DFT results

We ran PBEsol on HSE06 geometries on substitutional indium (InC) in diamond (carbon) (charge +1, spin 1, about C3v symmetry, nucleus: C with 4 C at 1.50 to 1.57 Å, 1.5 Å from the atom with the most spin, mean of 6 alike) and found that its ¹³C Fermi contact term a is -3.90 MHz, its ¹³C anisotropic hyperfine parameter b (A∥ = a + 2b) is 1.49 MHz and its local spin population from Voronoi analysis is 0.023 electrons.
When the carbon vacancy complexed with a sulfur substitutional on carbon (VC–SC) in 4H-carborundum (4H polytype, charge +1, spin 1/2, on the hexagonal site of C and the quasi-cubic site of C, about Cs symmetry, nucleus: C with 4 Si at 1.87 to 1.90 Å, 1.88 Å from the atom with the most spin, mean of 2 alike) is calculated with PBEsol on HSE06 geometries, the ¹³C Fermi contact term a is 18.4 MHz, the ¹³C anisotropic hyperfine parameter b (A∥ = a + 2b) is 7.26 MHz and the local spin population from Voronoi analysis is 0.069 electrons.